Simulation summary

Calculations on a (110) film of V2MoPd (about 11 Å thick, with Zn for the outermost Pd) with HSE06 yield a theoretical energy band gap of 0.00 eV.

Calculations on the trigonal CoAu$_{3}$Al$_{6}$(11$\bar{2}$0) surface (P3m1, #156) (6.3 Å film) with LDA yield a theoretical energy band gap of 0.00 eV.

Calculations on tetragonal LaAg$_{2}$Al$_{2}$ (I4/mmm, #139) with HSE06 yield a theoretical energy band gap of 0.00 eV.

With PBEsol, we obtain for the tetragonal Ta$_{3}$Nb$_{4}$(1 1 0) surface (I4/mmm, #139) (7.0 Å film) a theoretical energy band gap of 0.00 eV.

With HISS, we obtain for the (110) surface of Y4Ag3Zn (P4/mmm) (5.0 Å film) a theoretical energy band gap of 0.00 eV.

With HSE06, we obtain for monoclinic YScTe$_{3}$ (P2$_{1}$/m, #11) a theoretical energy band gap of 1.16 eV.

Calculations on SrInAlTe4 (P4/nbm) with HSE12 yield a theoretical energy band gap of 1.71 eV.

With optPBE-vdW, we obtain for monoclinic ordered Cd$_{0.8}$Hg$_{0.2}$O (C2/m, #12) a theoretical energy band gap of 0.00 eV.